When the aqueous cleavage of the Si-O bond of Si(OH)3-OH by water (helped by HF) (3 further explicit waters, etchant at 1 mol/L, associative path) is calculated with ωB97M-V/SMD//B3LYP-D4 (remark: this method missed its lab check), the ΔE(IM3, adduct) relative to separated reactants is -9.0 kJ/mol, the electronic energy of the fourth transition state relative to the separated reactants (Si-O breaks and H transfer) is -5.9 kJ/mol and the electronic energy of the post-reaction complex with respect to the separated reactants is -44.2 kJ/mol. When the reaction Ru(cymene)(chd)(g) + 21/2 CH3OH(g) → Ru(s) + 21/2 CO(g) + 16 CH4(g) (chd: 1,3-cyclohexadiene, cymene: p-cymene) is calculated with RPBE//rev-vdW-DF2 (remark: this method missed its lab check, putting depositions too far uphill), the ΔE_rxn (electronic) is -3.32 eV, the Gibbs reaction energy at 200 °C, all gases at 1 bar each is -15.09 eV, the Gibbs reaction energy at 300 °C, all gases at 1 bar each is -17.19 eV and the Gibbs reaction energy at 400 °C, all gases at 1 bar each is -19.27 eV.